* ordered Na2Se0.25S0.75 (Pm-3m): PBE (remark: doubtful) hole eff. mass (directional harmonic avg.) 0.929 m_0
* tetragonal perovskite barium metatitanate: GLLB-SC (remark: doubtful) hole eff. mass (directional harmonic avg.) 1.533 m_0
* Ge4S2SeTe (Pm), -1% biaxial strain in the (001) plane: GLLB-SC hole eff. mass (directional harmonic avg.) 0.726 m_0
* titanium(II) bromide, two-dimensional crystal, uniaxial strain of +1.2% parallel to the shortest primitive vector: PBEsol (remark: doubtful: the gap is so narrow that the bands may be inverted) hole eff. mass (directional harmonic avg.) 1.611 m_0
* ordered In0.25Sc0.25Al0.5N (Pmm2): PBE hole eff. mass (directional harmonic avg.) 0.362 m_0
* ordered KO3Br0.5Cl0.5 (R3m), uniaxially strained by +2.4% along [1-100]: PBEsol hole eff. mass (directional harmonic avg.) 2.217 m_0, elastic strain energy 0.891 meV/atom, stress along the uniaxial loading direction (positive for tension) 0.674 GPa
* clinopyroxene magnesium metagermanate (C2/c), uniaxially strained by +2.4% along [001]: r2SCAN hole eff. mass (directional harmonic avg.) 2.041 m_0
* BiSbTa2O4S4, sheet: PBEsol hole eff. mass (directional harmonic avg.) 0.351 m_0
* HfPtS4 (P2/m), -1.5% uniaxial strain along [100]: optB88-vdW hole eff. mass (directional harmonic avg.) 0.579 m_0
* InAl3O6 (R3): PBE hole eff. mass (directional harmonic avg.) 2.241 m_0
* thenardite-type disilver sulfate: r2SCAN hole eff. mass (directional harmonic avg.) 1.331 m_0
* ZnPbI4 (R-3m): PBE+D3(BJ) hole eff. mass (directional harmonic avg.) 0.737 m_0, GH 5.48 GPa, E_Hill 14.79 GPa, elastic modulus C11 29.48 GPa, elastic modulus C12 20.42 GPa
* ordered HfSn0.5Ge0.5O4 (Immm): PBEsol hole eff. mass (directional harmonic avg.) 1.640 m_0, GH 101.6 GPa, E_Hill 263.3 GPa, polycrystalline Poisson's ratio ν (Hill average) 0.296, aggregate compressional wave velocity VP 6.590 km/s
* Hf2SSe3 (P-3m1), P-3m1 order with 25% unlike pairs: PBEsol (remark: doubtful: the gap is so narrow that the bands may be inverted) hole eff. mass (directional harmonic avg.) 0.252 m_0
* In3YN4 (C2/m): PBE (remark: doubtful) hole eff. mass (directional harmonic avg.) 0.505 m_0
* ordered Zn0.5Hg0.5S (P-4m2): GLLB-SC hole eff. mass (directional harmonic avg.) 0.274 m_0
* Ti2PbSrO6 (Fm-3m): PBEsol (remark: doubtful) hole eff. mass (directional harmonic avg.) 1.352 m_0
* Sr2BaP2O8 (R-3m), +4.5% biaxial (0001) strain at constant perpendicular cell length: PBE hole eff. mass (directional harmonic avg.) 2.411 m_0, elastic strain energy 25.31 meV/atom, ⟨σ∥⟩ (tension positive) 6.079 GPa
* mercury(II) sulfate (F-43m), pressurized to 8 GPa: TPSS hole eff. mass (directional harmonic avg.) 4.445 m_0
* AgCsO (Cmcm): PBE+U+D3 hole eff. mass (directional harmonic avg.) 1.124 m_0, GH 5.09 GPa, E_Hill 14.13 GPa, polycrystalline Poisson's ratio ν (Hill average) 0.389, aggregate compressional wave velocity VP 2.459 km/s
* CdGeBr6 (R3): LDA hole eff. mass (directional harmonic avg.) 1.009 m_0
* ordered Ga0.5Al0.5N (P3m1), biaxial ε∥ = -1%, (0001) plane: PBEsol hole eff. mass (directional harmonic avg.) 0.598 m_0, elastic strain energy 3.232 meV/atom, ⟨σ∥⟩ (tension positive) -4.632 GPa
* Si3GeN4SeO (P1): PBEsol (remark: doubtful) hole eff. mass (directional harmonic avg.) 1.548 m_0
* Ge4HfSnO8 (P2/m): PBEsol hole eff. mass (directional harmonic avg.) 1.230 m_0